Calculated properties

Q: What does dielectric-dependent range-separated hybrid r²SCAN give for Nb on W's site in free-standing monolayer WSe2 (2H) under 2% biaxial tension (remark: a charge is only barely stable)?
A: The q at EF = E_VBM + Eg/2 is -1 e, the highest stable charge state is 1 e and the lower limit of the stable charge-state range is -1 e.

Task: estimate the rev-vdW-DF2 result for interstitial nitrogen within the layer of free-standing single-layer 2H-MoS₂.
Answer: q at EF = E_VBM + Eg/2 0.00 e

Task: estimate the r²SCAN+rVV10 result for Br_ad on free-standing ML 2H-WS₂.
Answer: q at EF = E_VBM + Eg/2 0.00 e